First-principles data

* amorphous Ta3N5, reaction Ta-N + HBr → Ta-Br + H-N of one molecule with one Ta-N bond, at one 1.9 Å bond picked for a low transition state, with the attacked Ta bonded to 6 N, and the leaving N to 2 Ta at an angle of 145° to the bond, in the product: r²SCAN+rVV10 (remark: a learned potential made the glass; other bonds change too; the molecule splits at another bond first; the attacked bond doesn't fully break) distance from the attacked Ta to the leaving N 2.15 Å, distance from the attacked Ta to the molecule's Br 2.62 Å, distance from the molecule's Br to the transferred H 2.78 Å, distance from the leaving N to the transferred H 1.03 Å